## monoclinic ZrO2 [P21/c], Be on Zr's site, net spin 1 μB at charge -1 and 0 μB at charge -2
DD-r²SCAN results
remark: it has rearranged away from the named sites; one charge is never the lowest (negative U); from an extrapolated curve; such barriers missed their lab check, and real ones can be far lower
E_b (Marcus), electron capture, q = -1: 1.98 eV

## cubic Nb [Im-3m], F in an interstitial site at the mixed dislocation with b = (1/2)⟨111⟩ and a 71° angle between line and Burgers vector, dislocation with b = 1/2⟨111⟩ lying along ⟨111⟩ in the (110) slip plane, defect–image distance 8.5 Å along the line
r²SCAN on PBEsol geometries results
remark: this method missed its lab check in other metals
dislocation binding energy E_b (E_b > 0 means attraction): 0.49 eV

## clean Ta(110), O atom (bonded to 3 Ta of the surface) of reacted CO2 (split into CO (on Ta) and O (on Ta)), surface coverage 0.81 nm⁻²
RPBE ΔSCF on r²SCAN+rVV10 geometries results
remark: other products may be lower
E_B(O 1s) (E_F = 0, calibrated to one experimental line): 530.44 eV

## gas-phase ligand exchange Pt(CH3)3Cp + Zn(C2H5)2 → Pt(C2H5)(CH3)2Cp + Zn(C2H5)(CH3)
r²SCAN-D4//ωB97X-D3(BJ) results
remark: not checked against measurements
ΔH_rxn at 298 K: -22.6 kJ/mol

## aqueous oxidation of the Si-As bond of SiH2(OH)-AsH2 (a cluster model of arsenic-doped silicon) by H2SO5, 3 extra waters included explicitly, relative to the preassociated etchant at 1 M, multistep oxidation path
r²SCAN-D4/SMD//B3LYP-D4 results
remark: this method missed its lab check; B3LYP-D4 and ωB97M-V disagree, so the saddle may be misplaced
free energy of activation ΔG_act (25 °C, max. rise from reactants or any prior minimum): 40.1 kJ/mol
log10 k (Eyring, per bond, k in s⁻¹, 25 °C, 1 M preassociated etchant): 5.8

## cubic ordered AlSb₀.₇₅As₀.₂₅ [P-43m], Ru interstitial (Ruᵢ), atomically ordered alloy
r²SCAN+rVV10 results
remark: the spin is unsure; a lower state may be missing
no. of unpaired e⁻ (charge +2): 0.0
no. of unpaired e⁻ (charge +1): 1
no. of unpaired e⁻ (charge 0): 2
no. of unpaired e⁻ (charge -1): 1
Ru local moment for q = +1 (PAW sphere): 0.79 μ_B
Ru local moment for q = 0 (PAW sphere): 1.49 μ_B

## 4H-SiC, N–C complex (N(C)–C(Si)), most stable geometry for each charge state
HSE06 hybrid DFT results
remark: not checked against measurements
formation energy relative to the unstrained crystal at -1.5% hydrostatic volume strain, defect charge 0: -168 meV
formation energy relative to the unstrained crystal at +1.5% hydrostatic volume strain, defect charge 0: 160 meV
formation energy at -2% (001) biaxial strain relative to the unstrained crystal, q = 0: -284 meV
formation energy at +2% (001) biaxial strain relative to the unstrained crystal, q = 0: 195 meV
formation energy at -1% strain under [100] uniaxial stress relative to the unstrained crystal, charge state 0, energetically most favourable orientation: -167 meV
formation energy at +1% strain under [100] uniaxial stress relative to the unstrained crystal, charge state 0, energetically most favourable orientation: -17 meV

## zinc-blende ZnS [F-43m], Sc-for-Zn substitution (Sc(Zn)), most stable geometry for each charge state
HSE06 hybrid DFT results
remark: not checked against measurements
variation in defect formation energy with Fermi level at the top of the valence band, charge state +1, isotropic volume change of -1.5%: 91 meV
variation in defect formation energy with Fermi level at the top of the valence band, charge state +1, isotropic volume change of +1.5%: -88 meV
formation energy relative to the unstrained crystal at -2% biaxial strain in the (001) plane, most stable orientation, defect charge +1, Fermi energy at the valence band edge: 148 meV
formation energy relative to the unstrained crystal at +2% biaxial strain in the (001) plane, most stable orientation, defect charge +1, Fermi energy at the valence band edge: -10 meV
change in defect formation energy at -1% strain under uniaxial stress along [110] for charge state +1, most favorable orientation, Fermi level at the VBM: 66 meV
change in defect formation energy at +1% strain under uniaxial stress along [110] for charge state +1, most favorable orientation, Fermi level at the VBM: -1 meV

## amorphous In-Zn oxide (In:Zn = 1:3), O atom (neighbours Zn at 1.90 Å (which has 4 O), Zn at 1.94 Å (4 O), In at 2.11 Å (5 O), Zn at 2.44 Å (5 O)), defect-free, quenched sample 7, 1 eV broadening, energy scale calibrated to ZnO's measured peak
LAK with a full core hole on r²SCAN geometries results
remark: such values missed their lab check; a learned potential made the glass
O K-edge XANES onset energy at σ = 0.25 Mb: 531.66 eV
spectral centroid E_c of the oxygen K-edge absorption in the range 528 to 548 eV: 538.29 eV
O K-edge XAS peak position (1st of 3 peaks): 533.2 eV
hν at the 2nd of 3 O K-edge absorption maxima: 536.2 eV
O K-edge XAS peak energy E_peak (3rd of 3): 542.7 eV

## bare Mo(110), band of the antisymmetric Mo-N stretch of N bonded to two C and two Mo (mixed with the skeletal bend at N bonded to two C and two Mo; one mode per cell) at the reacting site before the step NMe2* → MeN=CH2* + H* (earlier: NMe2 is adsorbed alone), 1.1 nm² cell
rev-vdW-DF2 results
mean length of the bonds involved in the stretch: 2.205 Å

## a single Ti adatom at a B step (with a triangular microfacet) of Al(111)
transition-state theory on RPBE with r²SCAN+rVV10's prefactor results
remark: the same calculation in r2SCAN+rVV10 missed its lab check on barriers; the adatom is metastable, as it's lower once it enters or rearranges the surface; functionals disagree on its spin; the prefactor is assumed, and may be tenfold off; only a scale, as the barrier is under 3 kT
exchange rate per path for step descent at 25 °C: 2.3e+11 s⁻¹
exchange rate per path for step descent at 100 °C: 3.8e+11 s⁻¹
exchange rate per path for step descent at 250 °C: 6.7e+11 s⁻¹
exchange rate per path for step descent at 400 °C: 9.3e+11 s⁻¹

## Si, Li–vacancy complex (Liᵢ–V(Si)), charge +1, spin 1, about C3v symmetry, nucleus: Si with 3 Si at 2.35 to 2.36 Å, 3.93 Å from the atom with the most spin
DD-PBE0 on HSE06 geometries results
∫(ρ↑ − ρ↓) dV over the atom's Voronoi cell: -0.071 electrons

## monoclinic HfO₂, Ti–C complex (Ti(Hf)–C(O)), charge -1, spin 1/2, on the O site with 4 Hf at a mean 2.20 Å, about C1 symmetry, nucleus: O with 3 Hf at 2.09 to 2.22 Å and 1 Ti at 2.36 Å, 2.64 Å from the atom with the most spin
HSE06 hybrid DFT results
remark: this charge is never the stable one
p contribution to the site's PAW-sphere spin magnetisation: 0.018 electrons

## C vacancy (V_C) near the Al₂O₃/4H-SiC(0001) interface, within the 4H-SiC layer, 1.4 Å from its Si-polar (0001) face adjoining Al₂O₃ at interface 1, site bonded to 4 Si
TASK results
remark: one site in one model; the same calculation in HSE06 missed its lab check
effective electron correlation energy, U_eff, of the defect in charge state -1: -0.49 eV

## an extra Ir atom in amorphous MgSiO3, charge +3, Fermi level at mid-gap, mean over cells' lowest sites
PBEsol on r²SCAN geometries results
remark: not checked against measurements; a learned potential made the glass
solution energy relative to bulk Ir: 5.94 eV
E_sol vs. isolated Ir atom: -2.43 eV

## orthorhombic NiSi [Pnma], unsupported (001) film with a thickness of 1.11 nm, made, 16-atomic-layer slab, both surfaces Si-terminated, unrelaxed spacing of 0.59 Å to the subsurface Ni layer, ordered N adlayer (5.9 atoms/nm²) on the top surface, T = 300 K, transport along [100]
r2SCAN meta-GGA results
remark: not checked against measurements
ballistic conductance normalised to width: 6.48 G₀/nm
ballistic conductance per unit area: 0.451 ×10¹⁵ S/m²
ballistic conductance per unit area relative to bulk: 0.696
conductivity normalised by its bulk value at the same constant τ: 0.393
ballistic conductance normalized to the clean-film value in the same crystallographic direction: 0.994

## polar orthorhombic (Pca21) Hf0.75Zr0.25O2 with Mg on 6.25% of the cation sites and compensating vacancies on 3.12% of the O sites, stress-free, one quasi-random Hf23Zr7Mg2O62 cell, uniform polarization reversal through the tetragonal structure
DFT-LDA results
remark: not checked against measurements
ferroelectric switching energy barrier: 32.4 meV per formula unit
ΔE between final and initial polarization states, E_final − E_initial, with dopants kept on their original sites: 4.1 meV per formula unit
P_s along c (ΔP/2): 48.7 μC/cm2

## MgAl₂O₄ (amorphous), one Kr atom, guest in the most stable position of one cell, its centre 1.63 Å from the nearest atom of the empty glass, nearest guest–host pair Kr–O at 2.63 Å
r²SCAN+rVV10 results
remark: not checked against measurements; a learned potential made the glass; bonds of the glass change
solution energy (relative to the free gas, negative if bound): 2.74 eV
ZPE correction to the solution energy: 0.03 eV

## gas-phase dissociative ionization e⁻ + ScCl2(NMe2) → ScCl2 + NMe2⁺ (rearranged) + 2 e⁻
r²SCAN-D4//ωB97X-D3(BJ) results
remark: not checked against measurements
reaction threshold energy from thermochemistry at 0 K: 9.81 eV

## the aqueous cleavage of the In-Sb bond of InCl2(H2O)-SbH2 (a cluster model of InSb) by H3PO4, 3 further explicit waters, etchant at 1 mol/L, a path on which the metal first binds the new group
ωB97M-V/SMD//B3LYP-D4 results
remark: this method missed its lab check; includes the metal's uptake of water; the metal may hold too few waters
electronic energy of the post-reaction complex with respect to the separated reactants: -37.3 kJ/mol

## InP, H–O complex (Hᵢ–O(P)), charge +1, spin 1/2, about C3v symmetry, nucleus: In with 1 O at 2.39 Å, 3 P at 2.52 to 2.55 Å and 1 H at 2.70 Å, 2.7 Å from the atom with the most spin, mean of 3 alike
r²SCAN on HSE06 geometries results
remark: this charge is never the stable one
∫(ρ↑ − ρ↓) dV over the atom's Voronoi cell: 0.020 electrons

## an adatom of Zr on free-standing monolayer 2H-MoSe2
r²SCAN+rVV10 results
remark: such values missed their lab check
trap level E_t − E_v (2+/+): 0.05 eV
trap depth E_c − E_t (2+/+): 1.52 eV
position of the +2/+1 defect transition level relative to E_vac: -5.53 eV

## gas-phase silylation reaction ReF₆ + SiHCl₃ → Re(SiCl₃)F₅ + HF
ωB97X-D3(BJ) results
ΔS_rxn at 298 K and 1 bar: -6.9 J/(mol K)
reaction zero-point energy change ΔE_ZPE: 0.1 kJ/mol

## amorphous gallium-zinc oxide (1:1 Ga:Zn), Ga atom (bonded to 5 O at 1.85 to 2.02 Å), sample 6, generated by quenching, no defect introduced
HSE06 on r²SCAN geometries results
remark: such values missed their lab check; a learned potential made the glass
nuclear quadrupole coupling constant C_Q of ⁷¹Ga: -2.3 MHz

## interstitial Mo atom in organosilicate glass (SiCOH) with 25% CH₂ bridges, q = 0, mean over supercells
DD-PBE0 on r²SCAN geometries results
remark: not checked against measurements; the glass is a bond-switching model; an electronic state is unsure; a lower path may be missing
migration energy barrier to a distance of 10 Å, referenced to the lowest site: 2.53 eV

## otherwise clean GaN(11-20), reaction N2H4(g) + C2H5* → N2H3* + C2H6(g) (exchange with a surface group; the molecule's H atom bonds to the surface group's C atom, and the rest of the molecule stays on the surface) at a surface Ga atom, a neighbouring N bears H, 1.14 nm² cell
transition-state theory on r²SCAN+rVV10 results
remark: not checked against measurements
log10 k_ads→TS (k in s⁻¹) at 700 °C: 5.2
log10 k_ads→TS (k in s⁻¹) at 900 °C: 6.6
log10 k_ads→TS (k in s⁻¹) at 1100 °C: 7.6

## the reaction Rh(C2H4)(acac)* → Rh(acac)* + C2H4* on Rh(100), acac: acetylacetonate
rev-vdW-DF2 results
r(Rh···C) of the scissile bond in the transition structure: 3.06 Å
transition-state imaginary-mode wavenumber with immobile slab atoms, sign dropped: 35 1/cm
q_ads(TS), net Bader charge: -0.43 e
zero-point energy correction to the forward activation energy: -0.06 eV

## homogeneous gas-phase protolytic reaction between In(CH₃)I₂ and HI producing InI₃ and CH₄
CCSD(T)//ωB97X-D3(BJ) results
ΔH_rxn at 298 K: -142.0 kJ/mol

## GaAs, vacancy–Zn complex (V(Ga)–Zn(Ga)), total spin moment of 2 μB in the 0 charge state and 1 μB in the -1 charge state
HSE06 hybrid DFT results
remark: the same atoms are lower as another defect; it has rearranged away from the named sites
trap level E_t − E_v (0/−): 0.48 eV
trap depth E_c − E_t (0/−): 0.87 eV

## cubic Y₂O₃ [Ia-3], O–Hf complex (Oᵢ–Hf(Y)), charge 0, spin 1/2, on the Y site with 6 O at a mean 2.28 Å, about C1 symmetry, nucleus: Y with 6 O at 2.25 to 2.30 Å, 4.15 Å from the atom with the most spin
HSE06 hybrid DFT results
remark: this charge is never the stable one; the isotropic part lacks core polarization
isotropic part of the ⁸⁹Y hyperfine tensor: -4.04 MHz
A_dip(⁸⁹Y) (A∥ = A_iso + 2A_dip): -1.52 MHz

## GeSe₂ (amorphous), reaction Ge-Se + H2S → Ge-SH + H-Se of one molecule with one Ge-Se bond, at one 2.39 Å bond picked as typical, with the attacked Ge bonded to 4 Se, and the leaving Se to 1 Se and 1 Ge at an angle of 102° to the bond
transition-state theory on r²SCAN+rVV10 results
remark: not checked against measurements; a learned potential made the glass; may be several orders of magnitude too high; the highest of 3 saddles; no tunnelling or back reaction
log10 of the rate constant in s⁻¹ from the pre-reaction complex at 25 °C: 2.4

## amorphous 10:1:1 indium-gallium-zinc oxide, O atom (bonded to 4 In at 2.09 to 2.53 Å), sample 5, generated by quenching, no defect introduced
r2SCAN meta-GGA results
remark: such values missed their lab check; a learned potential made the glass
¹⁷O quadrupolar coupling constant C_Q: 2.82 MHz
electric field gradient asymmetry parameter: 0.78